W$_6$Mo$_3$Cr (P2$_1$/m, #11) by DFT-r2SCAN => V$_{zz}$(Cr) -0.83 ×10²¹ V/m², asymmetry parameter η of the Cr EFG tensor 0.22, magnitude of e²qQ/h at the Cr site 3.00 MHz, Cr NQR frequency ν$_{NQR}$ (highest line) 1.51 MHz
BaPtZn$_2$P (I4mm, #107) by DFT-r2SCAN => V$_{zz}$(Ba) 9.19 ×10²¹ V/m², asymmetry parameter η of the Ba EFG tensor 0.00, magnitude of e²qQ/h at the Ba site 52.4 MHz, Ba NQR frequency ν$_{NQR}$ (highest line) 26.2 MHz, V$_{zz}$(Zn) 3.17 ×10²¹ V/m², asymmetry parameter η of the Zn EFG tensor 0.84
olivine-type Lu$_2$ZnS$_4$ by DFT-r2SCAN => V$_{zz}$(Zn) -1.43 ×10²¹ V/m², asymmetry parameter η of the Zn EFG tensor 0.81, magnitude of e²qQ/h at the Zn site 4.23 MHz, Zn NQR frequency ν$_{NQR}$ (highest line) 1.16 MHz
Sr$_4$Nb$_3$O$_{10}$(PO$_4$) (P1, #1) by DFT-r2SCAN => V$_{zz}$(P) 3.19 ×10²¹ V/m², asymmetry parameter η of the P EFG tensor 0.61